DFT results

BaIn3Bi2 (No. 12), (110) surface plane, t_film = 15.9 Å / HISS / work function Φ 3.5 eV